{"formula": "β-N₄Si₃", "case": "substitutional P impurity at the Si site paired with a substitutional C impurity at the N site, charge -1, spin 1/2, on the N site with 3 Si at a mean 1.74 Å, about Cs symmetry, nucleus: N with 1 P at 1.73 Å and 2 Si at 1.73 to 1.75 Å, 1.73 Å from the atom with the most spin", "xc": "r²SCAN on HSE06 geometries", "remark": "this charge is never the stable one; in a test radical the isotropic part was over 25% off the all-electron value", "¹⁴N Fermi contact hyperfine constant [MHz]": 11.9, "¹⁴N dipolar HFCC A_dip (A∥ = A_iso + 2A_dip) [MHz]": 0.66}